[GGA-PBE] AlAsO4 (#65): bulk modulus K = 200 GPa; vs measured: AlAsO4 (trigonal, P3121): bulk modulus 36 GPa
[r2SCAN+rVV10] CuBiSe2 (#166): bulk modulus K = 75 GPa
[r²SCAN] TiPb2O6 (#136): bulk modulus K = 172 GPa
[r2SCAN+rVV10] PtCs2F6 (#164): bulk modulus K = 31 GPa
[r²SCAN] NbMg2N3 (#15): bulk modulus K = 155 GPa
[r²SCAN] Cr3Ta2Si (#194): bulk modulus K = 257 GPa
[r²SCAN] ZrNiS2 (#12): bulk modulus K = 100 GPa
[r2SCAN+rVV10] Tl2S (#157): bulk modulus K = 22 GPa
[GGA-PBE] MgB2C2 (#164): bulk modulus K = 220 GPa
[r2SCAN+U] Co2BeO4 (#62): bulk modulus K = 252 GPa
[r²SCAN] Au12Na5 (#119): bulk modulus K = 83 GPa
[r²SCAN] Au4PtRhLa3 (#38): bulk modulus K = 82 GPa